{"formula": "trigonal ScLaPt2Al2", "sg": "P-3m1", "case": "at a pressure of 8 GPa", "xc": "r2SCAN meta-GGA", "a [angstrom]": 4.396, "lattice parameter c [angstrom]": 6.769, "mass density [g/cm3]": 9.204, "avg. NN distance r_NN [angstrom]": 2.706, "minimum first-shell coordination distance d_min of La [angstrom]": 3.226, "longest La–neighbour distance in the first coordination sphere [angstrom]": 3.384}
{"formula": "tetragonal Sc2CoAg", "sg": "P4/mmm", "case": "at a pressure of 1.5 GPa", "xc": "r2SCAN meta-GGA", "a [angstrom]": 3.203, "lattice parameter c [angstrom]": 6.825, "mass density [g/cm3]": 6.088, "avg. NN distance r_NN [angstrom]": 2.781, "minimum first-shell coordination distance d_min of Co [angstrom]": 2.721, "longest Co–neighbour distance in the first coordination sphere [angstrom]": 2.721}